Calculated properties

PBEsol predicts that Eu₂CuH₆ (P3̄m1) has an E_f of -0.46 eV/atom. PBEsol predicts that InGa2Al3P6 (R3) has an E_f of -0.44 eV/atom.